Simulation summary

When the reaction O-H* + RuO4 → O-RuO3(OH)* at a full inhibitor layer of (dimethylamino)trimethylsilane (bound by SiMe3(NMe2) + H* → SiC3H9* + C2H7N; 2.8 per nm²), less one molecule per cell, on OH-terminated amorphous SiO2 (4.1 OH nm⁻²) (in-plane cell area 1.45 nm²) is calculated with r2SCAN+rVV10 (remark: one patch of a glass that a learned potential made; the slab has a lower form), the Bader charge of the reacting H atom at the transition state is 0.66 e and the Bader charge of the reacting Ru atom at the transition state is 2.44 e.